Simulation summary

According to DFT (PBEsol), the tetragonal Sn₂CdBeAs₄ (100) surface (space group I4̄, no. 82) (8.7 Å film) has a calculated smallest valence-to-conduction band gap at the same k-point of 0.579 eV.
At the HSE03+SOC level, the hexagonal CuCaSb (112̄0) surface (space group P6₃/mmc, no. 194) (4.4 Å film) shows a calculated smallest valence-to-conduction band gap at the same k-point of 1.430 eV.
At the r2SCAN+rVV10 level, CeTi2O6 (space group P-31m) shows a calculated smallest valence-to-conduction band gap at the same k-point of 1.921 eV. Experimentally, CeTi2O6 (C2/m) has a band gap of 2.7 eV.
According to r2SCAN+D3(BJ), Rb2N3I (space group P4/mbm) has a calculated smallest valence-to-conduction band gap at the same k-point of 4.605 eV.
At the hybrid DFT (HSE06) level, the orthorhombic SnPb₂S₃ (110) surface (space group Pmmn, no. 59) (11.7 Å film) shows a calculated smallest valence-to-conduction band gap at the same k-point of 1.437 eV.
According to HISS+SOC, the (100) surface of Ag2SnS2Se (space group Cmc21) (6.1 Å film) has a calculated smallest valence-to-conduction band gap at the same k-point of 3.278 eV.
According to optPBE-vdW, the (110) surface of Ga2SiSe (space group I-42d) (6.0 Å film) has a calculated smallest valence-to-conduction band gap at the same k-point of 0.409 eV.
At the DFT (PBEsol) level, the (100) surface of PdTl2Br2Cl4 (space group I4/mmm) (6.9 Å film) shows a calculated smallest valence-to-conduction band gap at the same k-point of 0.978 eV.